1. gaseous OsCl, name: osmium monochloride: ωB97M-V//ωB97X-D3(BJ) Os 6s share of the orbital emptied by vertical ionization 56 %, Os 5d share of the orbital emptied by vertical ionization 43 %, root-mean-square radius of the orbital emptied by vertical ionization 1.5 Å